C15H11MnN12 (P-1) was studied in r2SCAN+rVV10, where its net magnetization equals 0.1 Bohr magnetons per atom. C14 Laves phase Mn2Th was studied in r²SCAN, where its net magnetization equals 0.0 Bohr magnetons per atom.